Simulation summary

We ran DFT-PBEsol on a 2D slab of Ti₂WSe₃Te₃ (remark: doubtful) and found that its work function is 4.95 eV. In the lab, CdS (P63mc) shows a work function of 4.7 eV. We ran DFT-PBE on the (110) surface of rock salt CdS (Fm-3m, no. 225) (9.5 Å film) and found that its work function is 4.89 eV. We ran DFT-PBE on a 2D slab of HfZrSn₂Se₈ and found that its work function is 5.83 eV. When a 2D slab of VSnSe₄ (C2/m, no. 12) (2 layers) is calculated with PBE+D3(BJ), the work function is 5.38 eV. We ran DFT-PBE on the (100) surface of SnSb (I-4m2, no. 119) (5.9 Å film) and found that its work function is 4.04 eV. We ran DFT-r2SCAN on sulfur-site chlorine in a sheet of HfSnS₂Se₂ (12.5% Cl) and found that its work function is 5.50 eV. We ran WC on the (10-10) surface of Zr2BC (R-3m) (3.9 Å film) and found that its work function is 3.57 eV. When the (010) surface of Ta₂TiVC₄ (C2/m, no. 12) (7.7 Å film) is calculated with DFT-PBEsol, the work function is 3.99 eV. We ran DFT-PBE on the (100) surface of WVO₄ (Cmmm, no. 65) (6.6 Å film) and found that its work function is 4.61 eV. We ran DFT-PBEsol on the (100) surface of Fe₂ZrSi₂ (I4/mmm, no. 139) (3.8 Å film) (remark: doubtful) and found that its work function is 4.66 eV. When the (010) surface of CaPtGa (Pnma) (8.8 Å film) is calculated with DFT-r2SCAN, the work function is 3.56 eV. When a (11-20)-oriented film of MgLu (about 10 Å thick, with Y for the outermost Lu) is calculated with DFT-PBEsol, the work function is 3.17 eV. We ran DFT-PBE on a (001)-oriented film of CuNi₃Sn₂ (about 13 Å thick ({001} on the underlying tetragonal axes)) and found that its work function is 4.41 eV. We ran DFT-PBE on the (10-11) surface of PtTe (R-3m) (10.1 Å film) and found that its work function is 4.67 eV. We ran r2SCAN+rVV10 on a 2D slab of TaWSe₄ (C2/m, no. 12) (2 layers) and found that its work function is 5.52 eV. When the (100) surface of Cu₂NI (C2, no. 5) (7.0 Å film) is calculated with RPBE, the work function is 5.51 eV. When the (010) surface of SrCaPt2Cd (Imm2) (8.8 Å film) is calculated with DFT-PBE, the work function is 3.21 eV. We ran DFT-r2SCAN on the (100) surface of PtPdSi₂ (Pmn2₁, no. 31) (3.6 Å film) and found that its work function is 5.07 eV. We ran DFT-PBEsol on a (100)-oriented film of Li₂AgCd (about 11 Å thick ({110} on the underlying cubic axes)) and found that its work function is 3.77 eV. When the (10-11) surface of AuAg₂ (P-3m1, no. 164) (9.6 Å film) is calculated with DFT-PBE, the work function is 4.63 eV. We ran DFT-PBEsol on a (100) film of ThCu2Ge2 (about 8 Å thick (on the ordered crystal's own axes)) and found that its work function is 4.12 eV. When the (110) surface of ThCoGa4 (Cmcm) (8.0 Å film) is calculated with DFT-PBEsol, the work function is 3.79 eV. We ran DFT-r2SCAN on a sheet of HfTe3 and found that its work function is 5.18 eV. Measurements on Ta0.8Zr0.2C (alloy) find a work function of 4.01 eV (polycrystal, 1800 K, effective work function for A = 120 A/cm2/K2, vacuum hot-pressed, thermionic emission). When the (100) surface of ZrTa₄C₅ (C2/m, no. 12) (13.7 Å film) is calculated with DFT-r2SCAN, the work function is 4.47 eV.